First-principles data

r2SCAN+rVV10 run on hydroxylated m-HfO2(-111) slab with 2.3 singly coordinated and 2.3 bridge-bonded OH groups per nm² of surface, C atom (bonded to H, 2 C and Ru; one of 5 alike) of intact adsorbed (2,4-dimethylpentadienyl)(ethylcyclopentadienyl)ruthenium, surface concentration Γ = 0.76 nm⁻² finished: bond length C-H = 1.08 Å, shortest bond length C-C = 1.43 Å, longest bond length C-C = 1.44 Å, bond length C-Ru = 2.17 Å, height above the adsorbate-free surface's top heavy atom = 4.4 Å
r2SCAN+rVV10 run on a-SiO2 (4.1 Si-CH3/nm²), C atom (in C6H10; bonded to 3 H and C; one of 2 alike) of reacted 3-hexyne (turned into C7H13 (with CH3 from the slab, on Si)), surface concentration Γ = 0.69 nm⁻² (remark: one small patch, and a learned potential made the glass; other products may be lower) finished: bond length C-H = 1.09 Å, bond length C-C = 1.53 Å, height above the adsorbate-free surface's top heavy atom = -1.0 Å
r2SCAN+rVV10 run on hydroxylated α-Al2O3(0001), with 15.3 bridging OH per nm², C atom (in C8H8O2Ru; bonded to H, 2 C and Ru; C-C 1.41 to 1.45 Å, C-Ru 2.19 Å; one of 2 alike) of the adsorbed product of the step Ru(chd)(CO)3 → Ru(chd)(CO)2* + CO (chd = 1,3-cyclohexadiene), coverage 0.73 per nm² (remark: the product may have lower forms) finished: bond length C-H = 1.08 Å, height above the adsorbate-free surface's top heavy atom = 3.7 Å
r2SCAN+rVV10 run on Mo(110), with half a layer of O in threefold hollows (2×1), C atom (in CH3; bonded to 3 H, and to 3 Mo of the surface) of reacted AlMe2Cl (split into CH3AlCl (on Mo and O) and CH3 (on Mo)), coverage 0.89 per nm² (remark: other products may be lower) finished: bond length C-H = 1.10 Å, shortest bond length C-Mo (to the surface) = 2.27 Å, longest bond length C-Mo (to the surface) = 2.66 Å, height above the adsorbate-free surface's top heavy atom = 0.7 Å
r2SCAN+rVV10 run on bare amorphous InGaZnO4, C atom (in C2H5S; bonded to 2 H, C and S) of reacted EtSH (split into C2H5S (on Zn) and H (on O)), coverage 0.86 per nm² (remark: one small patch, and a learned potential made the glass; other products may be lower) finished: bond length C-H = 1.09 Å, bond length C-C = 1.51 Å, bond length C-S = 1.85 Å, height above the adsorbate-free surface's top heavy atom = 1.1 Å
r2SCAN+rVV10 run on pristine Ir(111), C atom (in C8H13Pt; bonded to H and 2 C, and to Ir of the surface; one of 2 alike) of the adsorbed product of the step Pt(MeCp)Me3 → Pt(MeCp)Me2* + Me*, surface concentration Γ = 0.98 nm⁻² (remark: the product may have lower forms) finished: bond length C-H = 1.09 Å, shortest bond length C-C = 1.47 Å, longest bond length C-C = 1.51 Å, bond length C-Ir (to the surface) = 2.14 Å, height above the adsorbate-free surface's top heavy atom = 2.2 Å
r2SCAN+rVV10 run on Ru(0001) surface with a 1/4 ML p(2×2) oxygen adlayer in hcp hollow sites, C atom (bonded to 2 H and 2 C; one of 2 alike) of intact adsorbed 3-hexyne, surface concentration Γ = 0.99 nm⁻² finished: bond length C-H = 1.09 Å, shortest bond length C-C = 1.50 Å, longest bond length C-C = 1.52 Å, height above the adsorbate-free surface's top heavy atom = 1.8 Å
r2SCAN+rVV10 run on gaseous tetrakis(ethylmethylamido)zirconium (Zr(NEtMe)4), C atom (bonded to 3 H and C; one of 4 alike), molecule in isolation finished: bond length C-H = 1.09 Å, bond length C-C = 1.52 Å